VCu$_{5}$Al$_{2}$ (Pmmm), neutral point defect Al$_{Cu}$ (next to 4 Al, 2 Cu and 2 V), 32-atom supercell, elemental reference states by PET-OMat-S (machine-learned potential) -> formation energy 0.04 eV
BaSrHgSn (F$\bar{4}$3m), neutral point defect Vac$_{Hg}$, 32-atom supercell, elemental reference states by PET-OMat-S (machine-learned potential) -> formation energy 0.79 eV
Mg$_{5}$MnPt$_{6}$ (Immm), neutral point defect Vac$_{Pt}$ (next to 6 Mg, 2 Mn and 4 Pt), 24-atom supercell, elemental reference states by DFT-PBEsol -> formation energy 2.16 eV
ZrTa$_{2}$C$_{3}$ (I4/mmm), neutral point defect Vac$_{C}$ (next to 2 Ta and 4 Zr), 30-atom supercell, elemental reference states by DFT-r2SCAN -> formation energy 0.80 eV
InSb$_{5}$Te$_{9}$ (P1), neutral point defect Sb$_{Te}$ (site 5 of 9), 30-atom supercell, elemental reference states by optPBE-vdW (remark: doubtful: it includes the strain energy of another functional's geometry) -> formation energy 0.77 eV
Y$_{3}$AgIn$_{3}$Ge$_{2}$ (P31m), neutral point defect Ag$_{i}$, 27-atom supercell, elemental reference states by DFT-HSE06 (remark: doubtful: it includes the strain energy of another functional's geometry) -> formation energy 2.93 eV
Pd$_{5}$CuGa$_{6}$ (C2/m), neutral point defect Vac$_{Pd}$ (site 2 of 3), 36-atom supercell, elemental reference states by DFT-PBEsol -> formation energy 1.01 eV
Cs$_{4}$RbCuSb$_{2}$ (R$\bar{3}$m), neutral point defect Cu$_{Sb}$, 32-atom supercell, elemental reference states by optB88-vdW (remark: doubtful: it includes the strain energy of another functional's geometry) -> formation energy 3.36 eV
Zr5Rh2Pt (Fmmm), neutral Pt-on-Zr antisite (15-fold site), 32-atom cell, from the pure elements by PET-OMat-S (machine-learned potential) -> formation energy -0.88 eV
Lu$_{5}$Sn$_{3}$O (Fmmm), neutral point defect Vac$_{Lu}$ (site 1 of 3), 36-atom supercell, elemental reference states by DFT-r2SCAN -> formation energy 1.78 eV
Ba$_{8}$Sb$_{4}$OH$_{2}$ (I4/mmm), neutral point defect Vac$_{H}$, 30-atom supercell, elemental reference states by optB86b-vdW (remark: doubtful: it includes the strain energy of another functional's geometry) -> formation energy 1.11 eV
TaNb$_{7}$ (I4/mmm), neutral point defect Nb$_{Ta}$, supercell of 32 atoms, under tantalum-rich conditions by SevenNet-0 (machine-learned potential) -> formation energy 0.06 eV
Ga$_{3}$AlN$_{4}$ (R3m), neutral point defect Vac$_{Ga}$ (site 3 of 3), 32-atom supercell, elemental reference states by vdW-DF (remark: doubtful: it includes the strain energy of another functional's geometry) -> formation energy 6.59 eV
ScAl$_{5}$N$_{6}$ (P$\bar{4}$m2), neutral point defect Vac$_{Sc}$, 48-atom supercell, elemental reference states by PET-OMat-S+D3(BJ) (machine-learned potential) -> formation energy 8.93 eV
NbMo$_{11}$Al$_{4}$ (I$\bar{4}$2m), neutral point defect Nb$_{Mo}$ (site 1 of 3), 32-atom supercell, elemental reference states by SOGGA11 (remark: doubtful: it includes the strain energy of another functional's geometry) -> formation energy -0.08 eV
Pd3Cu5 (Cmmm), neutral Pd vacancy (next to 8 Cu and 4 Pd), 32-atom cell, Cu-rich by MACE-MPA-0 (machine-learned potential) -> formation energy 0.99 eV
W$_{3}$MoSSe$_{7}$ (Cm), neutral point defect Vac$_{W}$ (next to 6 Se), 24-atom supercell, elemental reference states by r2SCAN+D3(BJ) -> formation energy 4.83 eV
MgHf$_{2}$Pd$_{9}$ (P4/mmm), neutral point defect Vac$_{Pd}$ (site 2 of 4), 24-atom supercell, elemental reference states by DFT-r2SCAN -> formation energy 2.07 eV
Fr$_{2}$MgH$_{4}$ (I4/mmm), neutral point defect Vac$_{H}$ (6-fold site), 35-atom supercell, elemental reference states by DFT-r2SCAN -> formation energy 1.15 eV
Y$_{5}$Rh$_{2}$Au (Fmmm), neutral point defect Vac$_{Rh}$, 32-atom supercell, elemental reference states by r2SCAN+SOC (remark: doubtful: it includes the strain energy of another functional's geometry) -> formation energy 2.54 eV
MgNiF$_{5}$ (C2/c), neutral point defect O$_{i}$, 28-atom supercell, elemental reference states by DFT-r2SCAN (remark: not the ground state) -> formation energy 2.34 eV
SrPdIn (P31m), neutral point defect Vac$_{In}$, 27-atom supercell, elemental reference states by DFT-r2SCAN -> formation energy 1.36 eV
CdZn3S4 (R3m), neutral Zn vacancy (site 1 of 3), 32-atom cell, from the pure elements by DFT-PBEsol (remark: doubtful) -> formation energy 3.93 eV
FrNiBr$_{3}$ (P6$_{3}$/mmc), neutral point defect Vac$_{Br}$, 30-atom supercell, elemental reference states by DFT-PBEsol -> formation energy 1.67 eV
Ga$_{4}$PAs$_{3}$ (Cm), neutral point defect As$_{Ga}$ (site 1 of 8), 32-atom supercell, elemental reference states by PET-OMat-S (machine-learned potential) -> formation energy 1.85 eV
Sc3As2Te (I4/mmm), neutral Te-on-As antisite, 30-atom cell, from the pure elements by PET-OMat-S (machine-learned potential) -> formation energy 0.24 eV
HfZr3Co4 (Pmmm), neutral Co-on-Zr antisite (site 1 of 2), 32-atom cell, from the pure elements by PET-OMat-S (machine-learned potential) -> formation energy 0.72 eV
HfTi$_{2}$TaN$_{4}$ (Pmm2), neutral point defect Ti$_{Ta}$, 32-atom supercell, elemental reference states by DFT-r2SCAN -> formation energy -1.14 eV
ZrTi$_{2}$V$_{3}$C$_{6}$ (P$\bar{1}$), neutral point defect Va$_{C}$ (next to 2 Ti, 3 V and 1 Zr), 24-atom supercell, elemental reference states by DFT-HSE06 (remark: doubtful: it includes the strain energy of another functional's geometry) -> formation energy 0.16 eV
YRuSi (P4/nmm), neutral point defect Ru$_{i}$, 24-atom supercell, elemental reference states by vdW-DF-cx (remark: doubtful: it includes the strain energy of another functional's geometry) -> formation energy 1.16 eV
Cu$_{2}$ZnO$_{4}$ (C2/c), neutral point defect Cu$_{Zn}$, 28-atom supercell, elemental reference states by DFT-PBEsol (remark: doubtful: it relaxed to a cell whose proportions differ from the given one's by over 8%) -> formation energy 1.90 eV
CaAu$_{6}$Zn$_{6}$ (P6/mmm), neutral point defect Zn$_{Au}$ (14-fold site), 39-atom supercell, elemental reference states by r2SCAN+SOC (remark: doubtful: it includes the strain energy of another functional's geometry) -> formation energy 0.44 eV